Formula, System, Functional, Remark, Result
substitutional Zn on an Hf site near the amorphous HfO2/amorphous InGaZn4O7 interface, "5-coordinated site (all O) in amorphous HfO2, 1.0 Å away from interface 1", TASK, one site in one model; the glass itself may hold the carrier; the same calculation in HSE06 missed its lab check, transition level above valence band of amorphous InGaZn4O7 (+2/0) 0.22 eV; transition level above valence band of amorphous InGaZn4O7 (0/-2) 0.57 eV
Si_Zn-H complex near the a-Al2O3/a-InGaZn4O7 interface, "2.6 Å deep in a-InGaZn4O7, measured from interface 1", DFT (r2SCAN), one site in one model; one charge is only metastable; includes a wider rearrangement of the stack; the same calculation in HSE06 missed its lab check, transition level above valence band of amorphous InGaZn4O7 (+3/+2) 3.61 eV